compound, theory, remark, activation energy from the adsorbed reactant [eV]
elementary step Ru(C2H5)Cl(CO)3* + * → RuCl(CO)3* + C2H5* on Ru(0001), rev-vdW-DF2, "this method missed its lab check; a ligand is bound by another atom than usual; only an estimate, as no saddle converged", 1.40